With PBEsol ΔSCF on r2SCAN+rVV10 geometries, we obtain for a Hf atom (in Cl3Hf; bonded to 3 Cl, and to 3 O of the surface) of the adsorbed product of the step O-H* + HfCl4 → O-HfCl3* + HCl on surface-hydroxylated m-ZrO₂(001) (7.5 OH_br/nm²) (θ = 0.93 nm⁻²) (remark: not checked against measurements; the product may have lower forms; less sure for a transition metal in a compound) a shift in Hf 4f7/2 core ionisation energy relative to hafnium attached to 4 Cl in HfCl₄ gas of -2.52 eV.
With DFT-HSE06, we obtain for Sb on Si's site next to a vacancy of Si in diamond cubic Si (Fd-3m) (charge 0, spin 1/2, about Cs symmetry, nucleus: Si with 4 Si at 2.34 to 2.38 Å, 5.92 Å from the atom with the most spin, mean of 2 alike) (remark: the ground state is unsure; the isotropic part lacks core polarization) a ²⁹Si HFC Axx (principal value of smallest magnitude) of -9.47 MHz, a ²⁹Si A-tensor principal component of second-largest magnitude of -9.58 MHz and a largest-magnitude principal value of the ²⁹Si hyperfine tensor of -17.8 MHz.
Calculations on the gas-phase reaction Co(vtms)(CO)2(NO) → Co(CO)2(NO) + SiMe3(vinyl) (vtms: vinyltrimethylsilane) with a collision-limit estimate on r2SCAN-D4//PBE0-D3(BJ) (remark: not checked against measurements; the functionals disagree widely; the program warned about an electronic state) yield a log10(k∞,max/s⁻¹) at 200 °C of 3.9, a log10(k∞,max/s⁻¹) at 300 °C of 6.7 and a log10(k∞,max/s⁻¹) at 400 °C of 8.7.
With transition-state theory on optB88-vdW//r2SCAN+rVV10, we obtain for the reaction [C6H5S]* + Ru(tmm)(CO)3 → [C6H5S]Ru(tmm)(CO)2* + CO (Ru(tmm)(CO)3 = tricarbonyl(trimethylenemethane)ruthenium) at a full inhibitor layer of benzenethiol (bound by PhSH + NH2* → C6H5S* + NH3; 3.4 per nm²), less one molecule per cell, on amorphous Si₃N₄ surface with 4.3 NH₂ nm⁻² and 4.3 NH nm⁻² (1.16 nm² supercell, gas pressure 10 Pa) (remark: not checked against measurements; its edge-sharing tetrahedra may be unusually reactive; no saddle was found; one patch of a glass that a learned potential made; the products lie above the transition state; the slab has a lower form; with estimated vibrations) a log10 of the reactive sticking coefficient at 250 °C of -17.7.
With ωB97M-V//ωB97X-D3(BJ), we obtain for the gas-phase ion-pair formation e⁻ + ZnH(NEt2) → Zn(NEt2)⁺ + H⁻ + e⁻ (remark: not checked against measurements) a thermochemical onset at 0 K of 9.89 eV.
Calculations on an O atom (neighbours Ga at 1.85 Å (which has 4 O), Ga at 1.99 Å (5 O), In at 2.15 Å (6 O); 2.32 Å from the defect) at interstitial H (charge -1; as H on metal; nearest metals Ga at 1.6 Å, Ga at 2.0 Å, Ga at 2.4 Å, In at 3.1 Å and Ga at 3.2 Å) in amorphous In-Ga oxide (In:Ga = 1:5) with HSE06 on r2SCAN geometries (remark: such values missed their lab check; a learned potential made the glass; usually not the lowest form at this charge) yield an electric quadrupole coupling constant C_Q of the O-17 nucleus of 5.94 MHz and a quadrupolar asymmetry parameter ηQ of 0.83.
With DFT-HSE06, we obtain for an O vacancy near the interface of a SiO₂ layer on the polar faces of GaN (a-SiO₂/GaN(0001̄) N-face, interface 2, 4.1 Å into the a-SiO₂, site bonded to 2 Si) (remark: one site in one model; this method missed its lab check) a U_eff (q = +1) of -0.29 eV.
With r2SCAN+rVV10, we obtain for the reaction SiMe2(tBu)(NMe2) → SiMe2(tBu)* + NMe2* (SiMe2(tBu)(NMe2) = (tert-butyl)(dimethylamino)dimethylsilane) on amorphous Al₂O₃ with 7.2 OH per 100 Å² of surface (1.11 nm² surface unit cell) (remark: this method missed its lab check on barriers; a lower path may exist; one patch of a glass that a learned potential made; other bonds change too; the slab has a lower form) a transition-state energy relative to the adsorbed state of 2.09 eV and an apparent barrier (transition state vs. separated reactants) of 1.01 eV.
Calculations on the Rh adatom on single-layer 1T-PtSe₂ (unreacted with the surface) with HSE06+D3(BJ)//r2SCAN+rVV10 (remark: the same calculation in r2SCAN+rVV10 missed its lab check) yield an energy gain on adsorption of an isolated atom, E(slab) + E(free atom) − E(adatom/slab) of 2.54 eV.
Calculations on gaseous RhFCl (name: chlorofluororhodium) with PBE0-D3(BJ)//ωB97X-D3(BJ) (remark: not checked against measurements) yield a vertical ionization energy of 10.46 eV, a vertical electron affinity EA_v of 2.68 eV, an adiabatic electron affinity of 2.80 eV and a vertical detachment energy of the anion of 3.02 eV.
Calculations on the reaction CH3CHC* → CH2CHC* + H* on Ni/Si-terminated NiSi(010) (axes b < a < c) with harmonic transition-state theory on optB88-vdW//rev-vdW-DF2 (remark: the same calculation in rev-vdW-DF2 missed its lab check on barriers) yield a log₁₀ of the forward rate constant kf (s⁻¹) at 200 °C of 3.6, a log₁₀ of the forward rate constant kf (s⁻¹) at 300 °C of 5.1, a log₁₀ of the forward rate constant kf (s⁻¹) at 400 °C of 6.2 and a 300 °C reverse rate constant per site at unit coverages, log10(k/s⁻¹) of 3.1.
With binary-encounter-Bethe (BEB) theory on Hartree-Fock orbitals with an ωB97M-V threshold, we obtain for gaseous CoOCl2 (name: dichlorooxocobalt) (remark: not checked against measurements; Hartree-Fock's electronic state may differ from DFT's) a 100 eV total electron ionisation (EI) cross-section of 9.30 Å², a 200 eV total electron ionisation (EI) cross-section of 7.72 Å², a 500 eV total electron ionisation (EI) cross-section of 4.78 Å² and a 1000 eV total electron ionisation (EI) cross-section of 2.97 Å².
With RPBE on rescaled r2SCAN geometries, we obtain for the interstitial-substitutional O-S pair (S on the Cu site) in copper (Fm3̄m, #225) (108-site supercell, pair distance 2.64 Å, no shared host neighbors, O coordinated to 5 Cu) (remark: not checked against measurements) a binding energy Eb (positive values indicate an attractive interaction) of 0.253 eV.
Calculations on a substitutional Mg impurity (Mg_C) in cubic diamond (carbon) (defect conc. 1E20/cm3, q = +1, 3 unpaired e⁻, excl. free-carrier scattering) with r2SCAN + T-matrix and Boltzmann transport (remark: this method missed its lab check on dopants that give free carriers; leaves out scattering by the defect's spin or reorientation) yield a defect contribution to the mean phonon scattering rate at 4 THz of 1.9 ns⁻¹, a defect contribution to the mean phonon scattering rate at 6 THz of 370 ns⁻¹, a defect contribution to the mean phonon scattering rate at 8 THz of 57 ns⁻¹, a defect contribution to the mean phonon scattering rate at 12 THz of 56 ns⁻¹, a defect contribution to the mean phonon scattering rate at 16 THz of 130 ns⁻¹ and a defect contribution to the mean phonon scattering rate at 24 THz of 110 ns⁻¹.
Calculations on gaseous IrO2Br (name: bromodioxoiridium) with ωB97M-V//ωB97X-D3(BJ) (remark: not checked against measurements; unsure, as CCSD(T) disagrees) yield a vertical electron affinity EA_v of 2.34 eV.
With r2SCAN+rVV10//rev-vdW-DF2, we obtain for acac adsorbed on Ni(111) (acac: acetylacetonate) (remark: the same calculation in rev-vdW-DF2 missed its lab check) a ΔE_form with CH₄, H₂O and H₂ gases as the energy reference of 4.37 eV.